DFT (r2SCAN) predicts that the Sn4PSe3(100) surface (space group I4/mmm, #139) (11.6 Å slab) has a DOS near EF (about ±0.2 eV) of 0.345 states/eV per atom.
DFT (r2SCAN) predicts that MnFe2Ni3 (space group Amm2, #38) has a DOS near EF (about ±0.2 eV) of 0.689 states/eV per atom, a spin polarization near the Fermi level of -55.69 % and a largest local spin magnetic moment μ_spin of 3.547 Bohr magnetons.
DFT (r2SCAN) gives the Ta5Rh4Pt(110) surface (space group P4/mmm, #123) (6.0 Å slab) a DOS near EF (about ±0.2 eV) of 0.899 states/eV per atom.
optB88-vdW predicts that the PtGe2(311) surface (space group Fm-3m, #225) (9.0 Å slab) has a DOS near EF (about ±0.2 eV) of 0.439 states/eV per atom.
DFT (r2SCAN) predicts that the Fe5Pt3Pd2(110) surface (space group P4/mmm, #123) (7.6 Å slab) has a DOS near EF (about ±0.2 eV) of 0.727 states/eV per atom, a spin polarization near the Fermi level of -66.25 % and a largest local spin magnetic moment μ_spin of 3.486 Bohr magnetons.
DFT-PBEsol predicts that the CuP4(010) surface (space group P21/c, #14) (7.3 Å slab) has a DOS near EF (about ±0.2 eV) of 0.329 states/eV per atom.
hybrid DFT (HSE06) predicts that the Ag2In3(100) surface (space group C2/m, #12) (4.5 Å slab) (remark: doubtful) has a DOS near EF (about ±0.2 eV) of 0.353 states/eV per atom.
hybrid DFT (HSE06) predicts that the Mg4IrCu(110) surface (space group P4/mmm, #123) (9.1 Å slab) has a DOS near EF (about ±0.2 eV) of 0.354 states/eV per atom.
MVS gives ScHfIrPd (space group F-43m, #216) a DOS near EF (about ±0.2 eV) of 0.558 states/eV per atom and a mean carrier speed at the Fermi energy of 5.086 10⁵ m/s.
hybrid DFT (HSE06) gives the ScAlGe(001) surface (space group I4/mmm, #139) (13.7 Å slab) a DOS near EF (about ±0.2 eV) of 0.325 states/eV per atom.
DFT-PBEsol gives the Hf5CN4(110) surface (space group C2/m, #12) (9.1 Å slab) a DOS near EF (about ±0.2 eV) of 0.329 states/eV per atom.
hybrid DFT (HSE06) predicts that the TaPt2Se3Te3(010) surface (space group Cm, #8) (5.8 Å slab) has a DOS near EF (about ±0.2 eV) of 0.229 states/eV per atom.
DFT-PBEsol predicts that a thin (110)-oriented layer of Ti4IrCu (thickness ≈ 8 Å, Au substituted for the outermost Cu) has a DOS near EF (about ±0.2 eV) of 1.120 states/eV per atom, a spin polarization near the Fermi level of 17.73 % and a largest local spin magnetic moment μ_spin of 0.420 Bohr magnetons.
hybrid DFT (HSE06) gives the (010) surface of CaMg5Sn6 (space group C2/m) (7.2 Å film) a DOS near EF (about ±0.2 eV) of 0.408 states/eV per atom.
r2SCAN+rVV10 gives the (110) surface of WRu2Al (space group P4/mmm) (8.4 Å film) a DOS near EF (about ±0.2 eV) of 0.767 states/eV per atom.
DFT-PBEsol predicts that the LaScZn2(110) surface (space group P4/mmm, #123) (9.7 Å slab) (remark: doubtful) has a DOS near EF (about ±0.2 eV) of 1.186 states/eV per atom.
HISS gives the (010) surface of AgCu5 (space group Cmmm) (21.9 Å film) (remark: doubtful) a DOS near EF (about ±0.2 eV) of 0.183 states/eV per atom.
hybrid DFT (HSE06) gives the RhCoP(100) surface (space group P4/nmm, #129) (19.2 Å slab) a DOS near EF (about ±0.2 eV) of 0.495 states/eV per atom.
rVV10 gives a two-dimensional (2D) nanosheet of UNI (space group P4/nmm, #129) (1-layer) (remark: doubtful) a DOS near EF (about ±0.2 eV) of 1.188 states/eV per atom and a spin polarization near the Fermi level of 100 %.
DFT (LDA) predicts that NbRh2Zn (space group I4/mmm, #139) has a DOS near EF (about ±0.2 eV) of 0.379 states/eV per atom and a mean carrier speed at the Fermi energy of 5.551 10⁵ m/s.
HSE03 gives the Nb11Mo(010) surface (space group Cmmm, #65) (13.8 Å slab) a DOS near EF (about ±0.2 eV) of 1.149 states/eV per atom.
hybrid DFT (HSE06) predicts that the AlB2-type TaB2(10-11) surface (space group P6/mmm, #191) (4.1 Å slab) has a DOS near EF (about ±0.2 eV) of 0.189 states/eV per atom.
HSE12s predicts that the (001) surface of V2MoGe6 (space group C222) (19.7 Å film) has a DOS near EF (about ±0.2 eV) of 0.197 states/eV per atom, a spin polarization near the Fermi level of -66.81 % and a largest local spin magnetic moment μ_spin of 2.486 Bohr magnetons.
hybrid DFT (HSE06) predicts that a thin (100)-oriented layer of ZrIn3 (thickness ≈ 11 Å, Al substituted for the outermost In) has a DOS near EF (about ±0.2 eV) of 0.485 states/eV per atom.
hybrid DFT (HSE06) gives the La3RhNi2Sn3(10-10) surface (space group P-62m, #189) (12.8 Å slab) a DOS near EF (about ±0.2 eV) of 0.356 states/eV per atom.
rev-vdW-DF2 predicts that the TaWMo(100) surface (space group Fmm2, #42) (4.8 Å slab) has a DOS near EF (about ±0.2 eV) of 1.388 states/eV per atom.
HSEsol gives the (010) surface of V3WRu2 (space group Cmmm) (19.1 Å film) a DOS near EF (about ±0.2 eV) of 0.487 states/eV per atom.
DFT (r2SCAN) predicts that Zr3GeO (space group Cmcm, #63) has a DOS near EF (about ±0.2 eV) of 0.352 states/eV per atom.
hybrid DFT (HSE06) predicts that the Ca2RuZn6(0001) surface (space group P-3m1, #164) (17.4 Å slab) has a DOS near EF (about ±0.2 eV) of 0.386 states/eV per atom.
vdW-DF2 gives a thin (100)-oriented layer of Ta4Mo (thickness ≈ 11 Å, indexed as {210} in the underlying cubic cell, Ni substituted for the outermost Ta) a DOS near EF (about ±0.2 eV) of 1.046 states/eV per atom.
DFT-PBEsol gives the (11-20) surface of Hf2Ni4ZnAl (space group P-3m1) (10.1 Å film) a DOS near EF (about ±0.2 eV) of 0.669 states/eV per atom.
DFT-PBEsol predicts that rutile VO2 has a DOS near EF (about ±0.2 eV) of 0.502 states/eV per atom, a spin polarization near the Fermi level of 82.05 % and a largest local spin magnetic moment μ_spin of 0.860 Bohr magnetons.